Calculated properties

r2SCAN+rVV10 gives CdAlSbSe (space group Pmn2_1, No. 31) a m*e along the lightest axis of 0.11 m_0, a largest principal value of the conduction-band effective mass tensor of 0.13 m_0, an electron effective mass for density of states calculations of 0.12 m_0, an energy of the next band above the CBM at the same k-point, relative to the CBM of 0.81 eV, a minimum energy separation to the next conduction band for states near the CBM of 0.72 eV and a smallest principal effective mass of holes of 0.13 m_0.
a calculation of effective masses (r2SCAN on HSE06's structure, without spin-orbit coupling) predicts that NaTaO2 (space group P6_3/mmc, No. 194) has a m*e along the lightest axis of 0.76 m_0, a largest principal value of the conduction-band effective mass tensor of 1.94 m_0, an electron effective mass for density of states calculations of 4.05 m_0, an energy of the next band above the CBM at the same k-point, relative to the CBM of 0.55 eV, a minimum energy separation to the next conduction band for states near the CBM of 0.25 eV and an avg. mh* of 0.70 m_0.
r2SCAN predicts that ordered CdSiSb0.4As1.6 (space group I-4, No. 82) has a m*e along the lightest axis of 0.07 m_0, a largest principal value of the conduction-band effective mass tensor of 0.08 m_0, an electron effective mass for density of states calculations of 0.07 m_0, an energy of the next band above the CBM at the same k-point, relative to the CBM of 0.46 eV, a minimum energy separation to the next conduction band for states near the CBM of 0.37 eV and an absolute CBM offset between spin channels of 0.00 eV.
r2SCAN predicts that Li2BiSeBr3 (space group R3m, No. 160) has a m*e along the lightest axis of 0.25 m_0, a largest principal value of the conduction-band effective mass tensor of 9.52 m_0, an electron effective mass for density of states calculations of 0.61 m_0, an energy of the next band above the CBM at the same k-point, relative to the CBM of 1.25 eV, a minimum energy separation to the next conduction band for states near the CBM of 1.14 eV and a smallest principal effective mass of holes of 1.89 m_0.
a calculation of effective masses (r2SCAN on LDA's structure, without spin-orbit coupling) gives CaGeN2 (space group P2_12_12_1, No. 19) a m*e along the lightest axis of 0.35 m_0, a largest principal value of the conduction-band effective mass tensor of 0.36 m_0, an electron effective mass for density of states calculations of 0.35 m_0, an energy of the next band above the CBM at the same k-point, relative to the CBM of 0.84 eV, a minimum energy separation to the next conduction band for states near the CBM of 0.73 eV and an avg. mh* of 1.45 m_0.
r2SCAN gives ordered Cs0.5Li0.5AlSb (space group P3m1, No. 156) a m*e along the lightest axis of 0.27 m_0, a largest principal value of the conduction-band effective mass tensor of 1.08 m_0, an electron effective mass for density of states calculations of 0.97 m_0, an energy of the next band above the CBM at the same k-point, relative to the CBM of 0.24 eV, a minimum energy separation to the next conduction band for states near the CBM of 0.22 eV and a smallest principal effective mass of holes of 0.14 m_0.
r2SCAN gives YHf2TaO8 (space group P2/c, No. 13) a m*e along the lightest axis of 1.45 m_0, a largest principal value of the conduction-band effective mass tensor of 3.64 m_0, an electron effective mass for density of states calculations of 2.18 m_0, an energy of the next band above the CBM at the same k-point, relative to the CBM of 0.23 eV, a minimum energy separation to the next conduction band for states near the CBM of 0.07 eV and an absolute CBM offset between spin channels of 0.00 eV.
r2SCAN+rVV10 gives ZrIBr (space group Pnma, No. 62) a m*e along the lightest axis of 0.418 m_0, a largest principal value of the conduction-band effective mass tensor of 28.769 m_0, an electron effective mass for density of states calculations of 6.414 m_0, an energy of the next band above the CBM at the same k-point, relative to the CBM of 0.00 eV, a smallest principal effective mass of holes of 0.829 m_0 and a hole effective mass in the heaviest direction of 1.359 m_0.
r2SCAN+rVV10 gives α-CsSnBr3 a m*e along the lightest axis of 0.26 m_0, a largest principal value of the conduction-band effective mass tensor of 0.26 m_0 and an averaged effective mass of the heavier carrier type (electron or hole) of 0.26 m_0.
r2SCAN predicts that TlHS (space group Cmc2_1, No. 36) has a m*e along the lightest axis of 0.30 m_0, a largest principal value of the conduction-band effective mass tensor of 0.37 m_0, an electron effective mass for density of states calculations of 0.53 m_0, an energy of the next band above the CBM at the same k-point, relative to the CBM of 0.27 eV, a minimum energy separation to the next conduction band for states near the CBM of 0.00 eV and a smallest principal effective mass of holes of 0.29 m_0.
PBE predicts that KLiSn4Te5 (space group I-4) has a m*e along the lightest axis of 0.28 m_0, a largest principal value of the conduction-band effective mass tensor of 0.39 m_0, an electron effective mass for density of states calculations of 1.09 m_0, an energy of the next band above the CBM at the same k-point, relative to the CBM of 0.30 eV, a minimum energy separation to the next conduction band for states near the CBM of 0.16 eV and a smallest principal effective mass of holes of 0.28 m_0.
a calculation of effective masses (r2SCAN on HSE06's structure, without spin-orbit coupling) predicts that NaNbO2 (space group P-6m2) has a m*e along the lightest axis of 0.91 m_0, a largest principal value of the conduction-band effective mass tensor of 1.55 m_0, an electron effective mass for density of states calculations of 3.93 m_0, an energy of the next band above the CBM at the same k-point, relative to the CBM of 0.42 eV, a minimum energy separation to the next conduction band for states near the CBM of 0.18 eV and an avg. mh* of 0.73 m_0.
r2SCAN+rVV10 gives NaSbSe2 (space group C2/c) a m*e along the lightest axis of 0.17 m_0, a largest principal value of the conduction-band effective mass tensor of 4.454 m_0, an electron effective mass for density of states calculations of 1.525 m_0, an energy of the next band above the CBM at the same k-point, relative to the CBM of 0.03 eV, a smallest principal effective mass of holes of 0.191 m_0 and a hole effective mass in the heaviest direction of 0.807 m_0.
a calculation of effective masses (r2SCAN on HSE06's structure, without spin-orbit coupling) predicts that α-MnTe has a m*e along the lightest axis of 0.60 m_0, a largest principal value of the conduction-band effective mass tensor of 1.66 m_0, an electron effective mass for density of states calculations of 3.95 m_0, an energy of the next band above the CBM at the same k-point, relative to the CBM of 1.13 eV, a minimum energy separation to the next conduction band for states near the CBM of 0.73 eV and an avg. mh* of 0.30 m_0. Experiment gives MnTe (P63/mmc) a hole mass of 0.3 m_e (hexagonal, single crystal, 6e+18 carriers per cm³, 100 K, p-type, from thermopower and resistivity).
r2SCAN predicts that YCuS2 (space group P3m1, No. 156) has a m*e along the lightest axis of 0.648 m_0, a largest principal value of the conduction-band effective mass tensor of 1.988 m_0, an electron effective mass for density of states calculations of 2.191 m_0, an energy of the next band above the CBM at the same k-point, relative to the CBM of 2.34 eV, a smallest principal effective mass of holes of 0.639 m_0 and a hole effective mass in the heaviest direction of 1.223 m_0.
r2SCAN gives CaZnPH (space group P3m1) a m*e along the lightest axis of 0.39 m_0, a largest principal value of the conduction-band effective mass tensor of 0.90 m_0, an electron effective mass for density of states calculations of 1.32 m_0, an energy of the next band above the CBM at the same k-point, relative to the CBM of 1.56 eV, a minimum energy separation to the next conduction band for states near the CBM of 1.24 eV and a smallest principal effective mass of holes of 0.42 m_0.